DFT results

## the reaction CH2CHCH(CH2)O* + O* → CH2CH(O)CHCH* + OH* on Mo(110)
RPBE//rev-vdW-DF2 results
remark: not checked against measurements
reaction energy with each species adsorbed separately: 0.52 eV

## β-Si₃N₄(0001) with 6.0 OH/nm² and 6.0 NH/nm², reaction O-H* + Ru(tmm)(CO)3 → O-Ru(CO)3(tmm·H)* (Ru(tmm)(CO)3 = tricarbonyl(trimethylenemethane)ruthenium) at a full inhibitor layer of (dimethylamino)trimethylsilane (bound by SiMe3(NMe2) + H* → SiC3H9* + C2H7N; 2.0 per nm²), A = 1.50 nm² per cell
r²SCAN+rVV10 results
remark: not checked against measurements; the slab has a lower form
E(adsorbed products) − E(separated reactants): 1.59 eV

## amorphous SiO₂ with 4.1 OH/nm², reaction O-H* + SiH2(NEt2)2 → O-SiH2(NEt2)* + HNEt2 (first ligand exchange), A = 1.45 nm² per surface cell
r²SCAN+rVV10 results
remark: not checked against measurements; one patch of a glass that a learned potential made; the by-product is still bonded
reaction energy to the adsorbed product state, referenced to the separated reactants, before desorption: -1.19 eV
desorption energy of the volatile product: 0.02 eV

## a-Zn₂SiO₄, reaction Zn-O + H2O → Zn-OH + H-O of one molecule with one Zn-O bond, lowest identified by screening such bonds
r²SCAN on r²SCAN+rVV10 geometries results
remark: the same calculation in r2SCAN+rVV10 missed its lab check on reaction energies; a learned potential made the glass; the search is unsure in glasses with a metal; includes a settling of the glass itself
ΔEr with respect to the isolated gas molecule and the empty glass host (exothermic if < 0): -1.35 eV

## Mo(NH₂)I₂* → Mo(NH)I₂* + H* on the Mo/N-terminated β-Mo₂N(001) surface
RPBE//rev-vdW-DF2 results
remark: this method puts whole depositions too far uphill; the program warned about an electronic state
reaction energy with each species adsorbed separately: 0.02 eV

## bare Ru(0001), reaction HfCl4 → HfCl3* + Cl* at a full inhibitor layer of 1,3-dimethylimidazol-2-ylidene (bound by IMe → C5H7N2* + ½ H2; 3.8 per nm²), 1.57 nm² cell
optB88-vdW//r²SCAN+rVV10 results
remark: not checked against measurements
E(adsorbed products) − E(separated reactants): 0.81 eV

## SiHF(ads) → SiF(ads) + H(ads) on Si-terminated RhSi(011) (MnP type, axes b < a < c)
optB88-vdW//rev-vdW-DF2 results
remark: not checked against measurements
reaction energy with each species adsorbed separately: 0.08 eV

## amorphous Ta₂O₅ with 4.7 OH/nm², reaction [C2H5O]* + Ru(EtCp)2 → EtCp* + [C2H5O]Ru(EtCp) (Ru(EtCp)2 = bis(ethylcyclopentadienyl)ruthenium) at a full inhibitor layer of ethanol (bound by EtOH + OH* → C2H5O* + H2O; 4.7 per nm²), A = 1.27 nm² per cell
optB88-vdW//r²SCAN+rVV10 results
remark: not checked against measurements; one patch of a glass that a learned potential made; the separated products may be too high; the slab has a lower form
ΔE_rxn (separated reactants → separated products): 2.39 eV

## bare TiSi₂ (C54) (001), reaction [C6H6N]* + MoO2Cl2 → Cl* + [C6H6N]MoO2Cl* at a full inhibitor layer of aniline (bound by aniline → C6H6N* + H*; 4.5 per nm²), A = 1.57 nm² per cell
optB88-vdW//r²SCAN+rVV10 results
remark: not checked against measurements; the slab has a lower form
E(adsorbed products) − E(separated reactants): -1.51 eV
ΔE_rxn (separated reactants → separated products): 1.52 eV

## bond-breaking step that turns adsorbed CH₃CC into adsorbed CH₂CC plus hydrogen adatom on Al/Ni-terminated NiAl(110)
rev-vdW-DF2 results
remark: not checked against measurements
reaction energy with each species adsorbed separately: 0.53 eV

## dissociation of Al(CH₃CH(CH₂)CH₃)2F* into Al(CH₃CH(CH₂)CH₃)2* and F* on Al-terminated γ-TiAl(110)
optB88-vdW//rev-vdW-DF2 results
remark: this method puts whole depositions too far uphill
reaction energy with each species adsorbed separately: 0.44 eV

## the reaction Si2H6* + Cl* → SiH3SiH2* + HCl* on Si-terminated ZrSi2(021) (axes c < a < b)
optB88-vdW//rev-vdW-DF2 results
remark: not checked against measurements; a pose with a barely broken bond is lower
reaction energy with each species adsorbed separately: 0.68 eV

## bare W(110), reaction HfCl4 → HfCl3* + Cl* at a full inhibitor layer of isopropanol (bound by iPrOH → C3H7O* + ½ H2; 4.0 per nm²), less one molecule per cell,, 1.48 nm² cell
rev-vdW-DF2//r²SCAN+rVV10 results
remark: not checked against measurements
E(adsorbed products) − E(separated reactants): -2.26 eV

## Langmuir–Hinshelwood step RuCl₂(CO)₃* + SiI₃* → RuCl(CO)₃* + SiClI₃* on the mixed Ru–Si termination of RuSi(110) (structure type CsCl)
RPBE//rev-vdW-DF2 results
remark: this method puts whole depositions too far uphill
reaction energy with each species adsorbed separately: 0.72 eV

## loss of one H atom from adsorbed CH₂CCHCH to the Ir(111) surface, leaving CH₂CCHC* and H*
r²SCAN+rVV10//rev-vdW-DF2 results
remark: not checked against measurements
reaction energy with each species adsorbed separately: -0.04 eV

## amorphous Al₂O₃ with 7.2 OH/nm², reaction C4H7O2* + H* → nPrCOOH at a full inhibitor layer of butanoic acid (bound by nPrCOOH + OH* → C4H7O2* + H2O; 4.5 per nm²), A = 1.11 nm² per cell
ωB97M-V//r²SCAN+rVV10 results
remark: r2SCAN+rVV10 missed its lab check on layers' densities and losses; one patch of a glass that a learned potential made; other bonds change too; the slab has a lower form
reaction energy to the separated products: 2.50 eV
ΔE_des (gaseous product): 1.44 eV